First-principles data

r2SCAN meta-GGA gives an O atom (bonded to 1 In and 2 Ga; 3.30 Å from the defect) at interstitial H (charge -1; as a hydroxyl; nearest metals Ga at 2.6 Å, Ga at 2.7 Å, In at 2.9 Å, Ga at 3.0 Å and Ga at 3.4 Å) in InGaZnO4 with an amorphous structure (remark: such values missed their lab check; a learned potential made the glass; metals trap two of the electrons, and in HSE06 such forms are almost never as stable as charge +1; includes a lasting rearrangement of the glass) a nuclear quadrupole coupling constant C_Q of ¹⁷O of 5.22 MHz and an electric field gradient asymmetry parameter of 0.68.

HSE06 on r²SCAN geometries gives an O atom (bonded to 2 Ga and 1 Zn; 3.04 Å from the defect) at interstitial H (charge -1; as H on metal; nearest metals Zn at 1.7 Å, Zn at 1.7 Å, Zn at 3.2 Å, Ga at 3.3 Å and Ga at 3.3 Å) in amorphous Ga-Zn-O with Ga:Zn = 1:1 (remark: such values missed their lab check; a learned potential made the glass; usually not the lowest form at this charge) a nuclear quadrupole coupling constant C_Q of ¹⁷O of 5.49 MHz.

HSE06 on r²SCAN geometries gives an O atom (bonded to 4 In; 2.85 Å from the defect) at interstitial H (charge -1; as H on metal; nearest metals In at 1.8 Å, In at 2.6 Å, In at 2.9 Å, In at 3.0 Å and In at 3.1 Å) in a-InGaZnO (In:Ga:Zn = 10:1:1) (remark: such values missed their lab check; a learned potential made the glass; the structure isn't a minimum in HSE06; usually not the lowest form at this charge) a nuclear quadrupole coupling constant C_Q of ¹⁷O of 3.54 MHz.

HSE06 on r²SCAN geometries predicts that an O atom (bonded to 2 In and 1 Ga; 3.99 Å from the defect) at interstitial H (charge +1; as a hydroxyl; nearest metals Ga at 2.4 Å, In at 2.6 Å, Ga at 2.7 Å, Ga at 2.7 Å and In at 3.2 Å) in amorphous In-Ga-Zn oxide (In:Ga:Zn = 3:2:1) (remark: such values missed their lab check; a learned potential made the glass; the sign means little, as η is near 1) has a nuclear quadrupole coupling constant C_Q of ¹⁷O of 5.41 MHz.

r2SCAN meta-GGA gives an O atom (bonded to 4 Ga at 1.95 to 2.12 Å) in amorphous In-Ga-O with In:Ga = 1:2 (melt-quench model no. 5, without defects) (remark: such values missed their lab check; a learned potential made the glass; the sign means little, as η is near 1) a nuclear quadrupole coupling constant C_Q of ¹⁷O of -2.83 MHz and an electric field gradient asymmetry parameter of 0.95.

r2SCAN meta-GGA gives an O atom (bonded to 2 Ga and 2 Zn at 1.84 to 2.47 Å) in amorphous Ga-Zn-O with Ga:Zn = 2:1 (melt-quench model no. 5, without defects) (remark: such values missed their lab check; a learned potential made the glass) a nuclear quadrupole coupling constant C_Q of ¹⁷O of 3.09 MHz and an electric field gradient asymmetry parameter of 0.53.

r2SCAN meta-GGA gives an O atom (bonded to 1 Ga and 2 Zn at 1.80 to 1.94 Å) in amorphous Ga-Zn oxide (Ga:Zn = 1:2) (defect-free, quenched sample 7) (remark: such values missed their lab check; a learned potential made the glass) a nuclear quadrupole coupling constant C_Q of ¹⁷O of -3.61 MHz and an electric field gradient asymmetry parameter of 0.89.

r2SCAN meta-GGA gives an O atom (bonded to 1 In, 2 Ga and 1 Zn; 3.31 Å from the defect) at an O vacancy (charge +2; the missing O was bonded to 1 In, 1 Ga and 1 Zn; nearest metals Zn at 1.7 Å, Ga at 1.9 Å, In at 2.3 Å, Ga at 3.5 Å and Ga at 3.8 Å) in amorphous In-Ga-Zn oxide (In:Ga:Zn = 2:3:1) (remark: such values missed their lab check; a learned potential made the glass) a nuclear quadrupole coupling constant C_Q of ¹⁷O of 2.42 MHz and an electric field gradient asymmetry parameter of 0.55.